Calculated properties

PW6B95-D3(BJ)//ωB97X-D3(BJ) gives the reactant complex of the gas-phase protolysis TiHF3 + H2 → TiH2F2 + HF (singlet) (remark: not checked against measurements) an enthalpy at 298 K with respect to the infinitely separated reactants of 0.3 kJ mol⁻¹.
PW6B95-D3(BJ)//ωB97X-D3(BJ) gives the reactant complex of the gas-phase abstraction MoHCp(CO)3 + CH3 → MoCp(CO)3 + CH4 (doublet) (remark: not checked against measurements) an enthalpy at 298 K with respect to the infinitely separated reactants of -4.7 kJ mol⁻¹.
r²SCAN-D4//ωB97X-D3(BJ) predicts that the reactant adduct in the vapor-phase protolysis step Ga(C$_{2}$H$_{5}$)$_{2}$Cl + HCl → Ga(C$_{2}$H$_{5}$)Cl$_{2}$ + C$_{2}$H$_{6}$ (singlet) (remark: not checked against measurements) has an enthalpy at 298 K with respect to the infinitely separated reactants of -28.8 kJ mol⁻¹.
PW6B95-D3(BJ)//ωB97X-D3(BJ) predicts that the product complex of the gas-phase ligand exchange Rh(acac)(cod) + AlCl3 → Rh(cod)Cl + Al(acac)Cl2 (singlet; acac: acetylacetonate, cod: 1,5-cyclooctadiene) (remark: not checked against measurements) has an enthalpy at 298 K with respect to the infinitely separated reactants of -206.7 kJ mol⁻¹.
PBE0-D3(BJ)//ωB97X-D3(BJ) predicts that the precursor complex for the gas-phase CoCl$_{2}$ + SiF$_{2}$ → Co(SiClF$_{2}$)Cl insertion (quartet) (remark: not checked against measurements) has an enthalpy at 298 K with respect to the infinitely separated reactants of -61.2 kJ mol⁻¹.
PBE0-D3(BJ)//ωB97X-D3(BJ) predicts that the reactant adduct in the vapor-phase ligand-exchange step GeCl$_{3}$CH$_{3}$ + Al(CH$_{3}$)$_{3}$ → GeCl$_{2}$(CH$_{3}$)$_{2}$ + Al(CH$_{3}$)$_{2}$Cl (singlet) (remark: not checked against measurements) has an enthalpy at 298 K with respect to the infinitely separated reactants of -28.1 kJ mol⁻¹.
r²SCAN-D4//ωB97X-D3(BJ) predicts that the reactant complex of the gas-phase ligand exchange SnCl2 + SiH3N(CH3)2 → Sn(N(CH3)2)Cl + SiH3Cl (singlet) (remark: not checked against measurements) has an enthalpy at 298 K with respect to the infinitely separated reactants of -83.7 kJ mol⁻¹.
PW6B95-D3(BJ)//ωB97X-D3(BJ) predicts that an intermediate of the gas-phase ligand exchange Ir(CH2CHCHCH2)Cp + AlCl3 → Ir(CH2CHCHCH2)Cl + AlCpCl2 (singlet, with both the old and the new bonds) (remark: not checked against measurements) has an enthalpy at 298 K with respect to the infinitely separated reactants of -2.9 kJ mol⁻¹.